Calculated properties

According to r²SCAN on HSE06 geometries, Fe on Si's site in β-Si3N4 [P63/m] (charge -1, spin 5/2, about Cs symmetry, nucleus: N with 2 Si at 1.68 Å and 1 Fe at 1.90 Å, 1.9 Å from the atom with the most spin) has a ¹⁴N NQCC of -1.22 MHz and a spin density integrated over the atom's Voronoi cell of 0.199 electrons. At the r²SCAN on HSE06 geometries level, interstitial H next to interstitial H in h-boron nitride (at the measured lattice, charge -1, spin 1/2, about C2h symmetry, nucleus: N with 3 B at 1.43 to 1.49 Å, 2.25 Å from the atom with the most spin, mean of 4 alike) (remark: this charge is never the stable one) shows a ¹⁴N NQCC of -0.33 MHz and a spin density integrated over the atom's Voronoi cell of 0.037 electrons. At the r²SCAN on HSE06 geometries level, B at the Si position next to N at the O position in α-quartz silica (charge +1, spin 1/2, about C1 symmetry, nucleus: N with 1 O at 1.33 Å, 1 B at 1.54 Å and 1 Si at 1.89 Å, part of the defect and with the most spin) shows a ¹⁴N NQCC of 4.96 MHz and a spin density integrated over the atom's Voronoi cell of 0.658 electrons. At the r²SCAN on HSE06 geometries level, N at the O position next to a missing O atom in monoclinic ordered Hf₀.₅Zr₀.₅O₂ [Pc] (polar orthorhombic phase, Hf and Zr in alternate (001) planes, charge 0, spin 1/2, on the O site with 1 Hf and 2 Zr at a mean 2.11 Å and the O site with 2 Hf and 2 Zr at a mean 2.19 Å, about C1 symmetry, nucleus: N with 2 Zr at 2.07 to 2.23 Å and 2 Hf at 2.13 to 2.15 Å, part of the defect, 4.47 Å from the atom with the most spin) (remark: the sign means little, as η is near 1) shows a ¹⁴N NQCC of -0.68 MHz. At the r²SCAN on HSE06 geometries level, a missing N atom in gallium nitride (charge +2, spin 1/2, about C3v symmetry, nucleus: N with 4 Ga at 1.88 to 2.00 Å, 3.3 Å from the atom with the most spin, mean of 3 alike) (remark: this charge is never the stable one) shows a ¹⁴N NQCC of 0.65 MHz and a spin density integrated over the atom's Voronoi cell of 0.022 electrons. At the r²SCAN on HSE06 geometries level, B at the Al position next to a missing Al atom in aluminum nitride (charge 0, spin 3/2, about C1 symmetry, nucleus: N with 3 Al at 1.85 Å, 3.42 Å from the atom with the most spin) shows a ¹⁴N NQCC of 3.02 MHz and a spin density integrated over the atom's Voronoi cell of 0.478 electrons. According to r²SCAN on HSE06 geometries, O on N's site next to a vacancy of Si in Si2N2O [Cmc21] (charge -2, spin 1/2, about C1 symmetry, nucleus: N with 2 Si at 1.66 Å, with the most spin) has a ¹⁴N NQCC of 4.07 MHz and a spin density integrated over the atom's Voronoi cell of 0.636 electrons. According to DFT-HSE06, N at the O position next to a missing O atom in polar orthorhombic hafnium oxide [Pca2₁] (charge 0, spin 1/2, on the O site with 3 Hf at a mean 2.10 Å and the O site with 4 Hf at a mean 2.18 Å, about C1 symmetry, nucleus: N with 4 Hf at 2.07 to 2.21 Å, part of the defect, 4.47 Å from the atom with the most spin) (remark: the electron may be partly the host's own; the sign means little, as η is near 1) has a ¹⁴N NQCC of -0.75 MHz and an asymmetry parameter η of 0.93. According to r²SCAN on HSE06 geometries, Ga on Zn's site next to N on O's site in InGaZnO4 [P2/m] (Ga and Zn ordered in rows, charge +1, spin 1/2, on the O site with 2 Ga and 2 Zn at a mean 2.03 Å, about Cs symmetry, nucleus: N with 3 Ga at 1.93 to 1.96 Å, part of the defect and with the most spin) has a ¹⁴N NQCC of 3.88 MHz and a spin density integrated over the atom's Voronoi cell of 0.821 electrons.